DFT results

Mo3InSe3 (space group P63/m); PBE; volume per atom 23.0 Å³/atom
Hf2 Si4 Ti1 V1 (space group Pmmm, no. 47); PBE; volume per atom 15.9 Å³/atom
In2GeSiO7 (space group Cm); optB88-vdW; calculated minimum direct band gap 2.575 eV
As1 Br1 Mg2 (space group R3m, no. 160); LDA; shear modulus (VRH average) 9.29 GPa; Young's modulus (Voigt–Reuss–Hill average) 25.27 GPa; second-order elastic constant C11 61.67 GPa; second-order elastic constant C12 38.47 GPa; second-order elastic constant C13 15.79 GPa; second-order elastic constant C33 33.51 GPa